DFT results

- rhombohedral Na2SrPbCl6 (sodium strontium lead chloride) in R3: r²SCAN theoretical smallest direct gap 4.787 eV
- In2Al2SbAs3 in P-4m2, +0.75% uniaxial strain along [001]: PBEsol (remark: without LO-TO splitting) highest zone-center phonon frequency 346 cm-1
- trigonal ordered Cd0.2Zn0.8Te in P3m1, ε_biax = -1% in the (0001) plane: DD-RSH-CAM theoretical smallest direct gap 2.143 eV
- orthorhombic V-Mo-Al compound V2MoAl in Ama2: r²SCAN formation energy -0.23 eV/atom